At the PBEsol ΔSCF on r2SCAN+rVV10 geometries level, a surface O atom (bonded to H and 3 Al; 2.6 Å below the surface's top heavy atom; one of 7 alike) of chlorinated α-Al2O3(0001), with 5.1 terminal Cl and 5.1 bridging OH per nm² (remark: its lab check passed, but had no case like this) shows an O 1s binding energy (referenced to the vacuum level, calibrated to one measured line) of 540.35 eV and an O 1s binding energy shift relative to the substrate peak of 2.31 eV.

At the HSE06-D3(BJ)//r2SCAN+rVV10 with a ωB97M-V cluster correction level, the reaction N-H* + WCl5 → N-WCl4* + HCl (first ligand exchange) on β-Si3N4 (0001) surface with NH2 and NH densities of 6.0 and 6.0 nm⁻², respectively (1.50 nm² slab cell) (remark: not checked against measurements; includes a rearrangement after desorption; other bonds change too) shows a desorption energy of the volatile product of -0.89 eV.

At the PBEsol level, P42/nmc tetragonal HfO2, Sm on 18.8% of cation sites, compensating O vacancies on 4.69% of O sites (stress-free, Hf26Sm6O61 SQS supercell, one configuration) (remark: not checked against measurements; the tetragonal cell is distorted, and is tetragonal only on average; nearer to cubic than to tetragonal) shows a shortest lattice parameter of the pseudocubic cell of 5.136 Å, a b_pc (a_pc ≤ b_pc ≤ c_pc) of 5.137 Å and a longest pseudocubic lattice parameter of 5.141 Å.

According to r2SCAN-D4//ωB97X-D3(BJ), the appearance of O⁺ from gaseous TiOF under electron impact (co-products: TiF + 2 e⁻) (remark: not checked against measurements; an electronic state is unsure) has a thermochemical onset at 0 K of 20.61 eV.

According to binary-encounter-Bethe (BEB) theory on Hartree-Fock orbitals with an ωB97M-V threshold, gaseous WO(NMe2) (name: (dimethylamido)oxotungsten) (remark: not checked against measurements; Hartree-Fock's electronic state may differ from DFT's) has a total ionization cross section at an incident electron energy of 8 eV of 0.0474 Å², a total ionization cross section at an incident electron energy of 10 eV of 0.514 Å², a total ionization cross section at an incident electron energy of 12 eV of 1.13 Å², a total ionization cross section at an incident electron energy of 15 eV of 2.39 Å², a total ionization cross section at an incident electron energy of 20 eV of 5.16 Å² and a total ionization cross section at an incident electron energy of 30 eV of 9.29 Å².

According to r2SCAN-D4//ωB97X-D3(BJ), the dissociative (e,2e) reaction of gas-phase PtCl leading to Cl⁺ and atomic Pt (remark: not checked against measurements; a ground state's spin is unsure) has a thermochemical onset at 0 K of 16.43 eV.

According to HSE06, an interstitial O2 molecule in amorphous In-Ga-Zn oxide (In:Ga:Zn = 1:3:6) (Fermi level at the conduction band minimum, against O2 gas) (remark: a learned potential made the glass; not checked against measurements, and a related check on crystals missed; without dispersion) has a standard deviation σ of ΔE_f(q = 0) over sites adjoining voids of 0.42 eV, a standard deviation σ of ΔE_f(q = -1) over sites adjoining voids of 0.27 eV and a standard deviation σ of ΔE_f(q = -2) over sites adjoining voids of 0.45 eV.

According to r2SCAN, an O atom (bonded to 2 In and 1 Ga; 3.50 Å from the defect) at an O vacancy (charge 0; the missing O was bonded to 3 In and 1 Zn; nearest metals In at 1.5 Å, In at 2.0 Å, Zn at 2.8 Å, In at 2.8 Å and In at 3.3 Å) in low-density amorphous InGaZnO4 (5.24 g/cm³) (remark: such values missed their lab check; a learned potential made the glass) has a ¹⁷O quadrupolar coupling constant C_Q of 5.31 MHz and a η_Q of 0.42.

According to r2SCAN ΔSCF, the O(i)-O(i) associate in low quartz (SiO2) (charge -2, atom: O with 2 Si at 1.58 to 1.75 Å, 2.4 Å from the defect) (remark: such values missed their lab check) has an O 1s core-level binding energy shift from the defect-free crystal of -3.18 eV, an initial-state contribution to the O 1s core-level shift relative to the perfect crystal of -2.99 eV and a final-state relaxation contribution to the O 1s BE shift from the perfect-lattice value of -0.19 eV.

According to ωB97M-V//ωB97X-D3(BJ), the unimolecular gas-phase decomposition of the rearranged SeO2F monocation to SeO2⁺ + F (remark: not checked against measurements) has an energy of dissociation at 0 K of 2.72 eV.

According to r2SCAN + transition-state theory with r2SCAN vibrations, CuAl2 (I4/mcm) (0.2 at.% excess Al) (remark: this method missed its lab check on diffusion in compounds; a lower path may exist) has an Arrhenius activation energy of the c-axis mass-transport diffusion coefficient of complete formula units (not a tracer coefficient) at 300 °C of 1.27 eV, a log10 of the mass-transport (not tracer) diffusion coefficient of whole formula units in cm²/s at 100 °C along the c axis of -21.7, a log10 of the mass-transport (not tracer) diffusion coefficient of whole formula units in cm²/s at 300 °C along the c axis of -15.7, a log10 of the mass-transport (not tracer) diffusion coefficient of whole formula units in cm²/s at 400 °C along the c axis of -14.1, a c-axis Arrhenius prefactor of the net-transport diffusivity of formula units, non-tracer of 3e-05 cm²/s and a ΔV* of the net-transport diffusivity of whole formula units (not tracer), along c of 0.34 atomic volumes.

At the r2SCAN+rVV10 level, one He atom in organosilicate glass (SiCOH) with CH3/Si = 1/3 (Si30C10O55H30 model) (in the transition state at the diffusion bottleneck of one model cell, within a ring of 13 silicon and 13 oxygen atoms, centred 1.6 Å from the nearest atom of the undistorted glass, with a closest contact of 2.15 Å between He and H) (remark: the glass is a bond-switching model) shows an ω_harm of the guest (highest mode, fixed host) of 320 cm^-1 and a 2nd highest harmonic vibrational wavenumber of the guest in the rigid glass of 220 cm^-1.

At the r2SCAN+rVV10 level, a free-standing (-101) film of 8 cation layers cut from monoclinic (P21/c) HfO2 (at +3% biaxial strain, bare) (remark: not checked against measurements) shows a mean surface M–(μ_2-O) bond distance of 2.01 Å, an average net atomic charge (Bader) of surface oxygen with 2 cation neighbors of -1.30 e, a mean surface M–(μ_3-O) bond distance of 2.11 Å and an average net atomic charge (Bader) of surface oxygen with 3 cation neighbors of -1.31 e.

At the r2SCAN-D4//ωB97X-D3(BJ) level, the reactant complex of the gas-phase reaction C6H5NH2 + Si(OH)3(Si(OH)3) → SiH(OH)3 + Si(OH)3(NHC6H5) (singlet; second reactant: a molecular model of an oxygen vacancy, which is an Si-Si bond; surface modeled: silica) (remark: not checked against measurements) shows a H − H(separated reactants) at 298 K of -45.1 kJ/mol.

At the r2SCAN level, the D023 Al3Zr(114) / 7 atomic planes of N-terminated rock-salt TiN(111) / D023 Al3Zr(114) junction (bottom to top, 1:8:1 surface-cell matching, strain up to 3.6%, close-packed rows parallel, leads aligned) (remark: an idealized interface) shows an interlayer distance between TiN and the upper Al3Zr of 1.19 Å, a closest N-Al approach between the TiN and the upper Al3Zr of 1.98 Å, a closest N-Zr approach between the TiN and the upper Al3Zr of 2.21 Å, a closest Ti-Al approach between the TiN and the upper Al3Zr of 2.95 Å and a closest Ti-Zr approach between the TiN and the upper Al3Zr of 3.11 Å.

According to B2GP-PLYP-D3(BJ)//ωB97X-D3(BJ), the gas-phase ion-pair formation e⁻ + C6H5Cl → C6H4Cl⁺ (SMILES Clc1[c]cccc1) + H⁻ + e⁻ (parent molecule: chlorobenzene) (remark: not checked against measurements) has a thermochemical onset at 0 K of 12.96 eV.